First-principles data

* adsorbed AlClF₂ on Al/Ru-terminated RuAl(110): rev-vdW-DF2 (remark: some starts fell apart, so it may be short-lived) adsorption zero-point energy difference, adsorbed minus free state 0.01 eV, net Bader charge of the adsorbate -0.22 e, work function change upon adsorption at one adsorbate per 1.01 nm² 0.77 eV, highest harmonic wavenumber of the adsorbate 801 cm^-1
* gaseous Sn(dmamp)2, name: bis(1-dimethylamino-2-methyl-2-propoxo)tin: binary-encounter-Bethe (BEB) theory on G0W0 levels//ωB97X-D3(BJ) (remark: not checked against measurements) total electron impact ionisation cross-section at 8 eV 0.174 Å², total electron impact ionisation cross-section at 10 eV 1.17 Å², total electron impact ionisation cross-section at 12 eV 2.99 Å², total electron impact ionisation cross-section at 15 eV 7.85 Å², total electron impact ionisation cross-section at 20 eV 18.6 Å², total electron impact ionisation cross-section at 30 eV 34.0 Å²